DFT results

According to DFT-r2SCAN, Ba2LaTaO6 (space group R-3) has a formation enthalpy of -3.43 eV atom⁻¹.
Experimentally, K2TiBr6 (phase not stated) has a formation enthalpy of -1493 kJ/mol. According to PET-OMat-S+D3(BJ) (machine-learned potential), potassium hexabromotitanate(IV) (space group I4/m) has a formation enthalpy of -1.74 eV atom⁻¹.
At the DFT-r2SCAN level, MnFeAu₄Ga₂ intermetallic (space group P4/mmm) shows a formation enthalpy of -0.10 eV atom⁻¹.
According to DFT-PBEsol, the dysprosium palladium germanide DyPd₅Ge₂ (space group Immm) has a formation enthalpy of -0.69 eV atom⁻¹.
At the DFT-PBEsol level, the magnesium niobium selenide Mg₄Nb₂Se₉ (space group P6₃/m) shows a formation enthalpy of -0.87 eV atom⁻¹.
According to r2SCAN+D4, C₆H₅FN₂ (space group P1̄) has a formation enthalpy of -0.19 eV atom⁻¹.
At the DFT-HSE06 level, Ca2 Si1 Te4 (space group Imma) (ordered, space group Imma, 62% unlike pairs) (remark: doubtful: it includes the strain energy of another functional's geometry) shows a formation enthalpy of -0.64 eV atom⁻¹.
According to PET-OMat-S (machine-learned potential), rubidium lead trichloride (space group R3̄c) has a formation enthalpy of -1.67 eV atom⁻¹.
At the DFT (LDA) level, In2 S1 Se1 (space group R3m) shows a formation enthalpy of -0.54 eV atom⁻¹.
According to rVV10, C₈H₄F₂O₂ (space group C2/c) has a formation enthalpy of -0.38 eV atom⁻¹.
At the DFT-HSE06 level, Rh5CuAl6 (space group Cmmm) shows a formation enthalpy of -1.15 eV atom⁻¹.
According to DFT (LDA), the aluminum gallium tin selenide AlGa₃Sn₄Se₄ (space group Pm) (remark: doubtful: it includes the strain energy of another functional's geometry) has a formation enthalpy of -0.24 eV atom⁻¹.
At the HSE06+D3(BJ) level, C₆H₆ClNO (space group P2₁) shows a formation enthalpy of -0.19 eV atom⁻¹.
According to DFT-r2SCAN, the potassium silver chloride KAgCl₃ (space group C2/c) has a formation enthalpy of -1.22 eV atom⁻¹.
At the DFT-PBEsol level, the scandium titanium selenide Sc₄TiSe₃ (space group Cmmm) (remark: not the ground state) shows a formation enthalpy of -0.94 eV atom⁻¹.
According to TM, the zirconium platinum oxide ZrPtO₄ (space group I4₁md) has a formation enthalpy of -1.95 eV atom⁻¹.
According to OFR2, Li₃MgIr₄Zn₄ intermetallic (space group Cm) (remark: doubtful: it includes the strain energy of another functional's geometry) has a formation enthalpy of -0.21 eV atom⁻¹.
At the DFT-PBEsol level, the hafnium zirconium niobium nitride HfZrNbN₂ (space group R3m) shows a formation enthalpy of -1.51 eV atom⁻¹.
At the DFT-PBEsol level, MgNi₈ intermetallic (space group I4/mmm) (in the ferromagnetic phase) shows a formation enthalpy of -0.01 eV atom⁻¹.
According to DFT-PBEsol, CoPtNi₄Al₈ intermetallic (space group P2/m) has a formation enthalpy of -0.67 eV atom⁻¹.
At the DFT-PBEsol level, Se1 Si1 Sr3 (space group Imma) shows a formation enthalpy of -0.88 eV atom⁻¹.
According to r2SCAN+SOC, Ba₂ZnSn intermetallic (space group Imm2) (remark: doubtful: it includes the strain energy of another functional's geometry) has a formation enthalpy of -0.47 eV atom⁻¹.
At the r2SCAN+rVV10 level, the chromium tantalum niobium silicide CrTa₄NbSi₆ (space group P2/m) shows a formation enthalpy of -0.02 eV atom⁻¹.
At the DFT-r2SCAN level, Al2 Ga5 P4 Sb3 (space group R3m) shows a formation enthalpy of -0.31 eV atom⁻¹.